Simulation summary

DFT-r2SCAN run on Ta2VC3 (P4/nmm, No. 129) finished: density = 11.81 g cm⁻³, average nearest-neighbor distance ⟨d_NN⟩ = 2.110 Å, lattice constant a = 3.099 Å, unit cell dimension c = 13.14 Å, average V-site bond length (6 nearest neighbors) = 2.161 Å
DFT-r2SCAN run on ZnHgC4N4Se3S (P1) finished: density = 3.461 g cm⁻³, average nearest-neighbor distance ⟨d_NN⟩ = 1.494 Å, lattice constant a = 4.841 Å, cell length b = 8.291 Å, unit cell dimension c = 8.309 Å, average Zn-site bond length (4 nearest neighbors) = 1.944 Å
DFT-r2SCAN run on ordered In0.25Al0.75P (P-43m, No. 215) finished: density = 3.064 g cm⁻³, average nearest-neighbor distance ⟨d_NN⟩ = 2.398 Å, lattice constant a = 5.574 Å, average P-site bond length (4 nearest neighbors) = 2.415 Å
DFT-r2SCAN run on Al2GaB6 (R-3m, No. 166) finished: density = 3.963 g cm⁻³, average nearest-neighbor distance ⟨d_NN⟩ = 1.961 Å, lattice constant a = 5.226 Å, unit cell dimension c = 10.02 Å, average bond length from Al to its 12 closest atoms = 2.412 Å, average bond length from Ga to its 12 closest atoms = 2.415 Å
rVV10 run on rock-salt GeTe finished: density = 5.884 g cm⁻³, average nearest-neighbor distance ⟨d_NN⟩ = 3.046 Å, lattice constant a = 6.091 Å, average Te-site bond length (3 nearest neighbors) = 3.046 Å; vs measured: density = 6.14 g/cm³ (halite), a = 6.01 Å (β, rock-salt, high-temperature phase, stable above 630-700 K)
DFT-r2SCAN run on LuZnAsO (P4/nmm, No. 129) finished: density = 8.303 g cm⁻³, average nearest-neighbor distance ⟨d_NN⟩ = 2.368 Å, lattice constant a = 3.881 Å, unit cell dimension c = 8.799 Å, average Lu-site bond length (4 nearest neighbors) = 2.206 Å
DFT-r2SCAN run on MgAs4O8 (P-1, No. 2) finished: density = 3.979 g cm⁻³, average nearest-neighbor distance ⟨d_NN⟩ = 1.833 Å, lattice constant a = 5.702 Å, cell length b = 5.932 Å, average As-site bond length (6 nearest neighbors) = 2.297 Å
DFT-r2SCAN run on Ag2NiAl3 (P4/mmm, No. 123) finished: density = 6.723 g cm⁻³, average nearest-neighbor distance ⟨d_NN⟩ = 2.632 Å, lattice constant a = 2.938 Å, unit cell dimension c = 10.17 Å, average Ag-site bond length (14 nearest neighbors) = 2.929 Å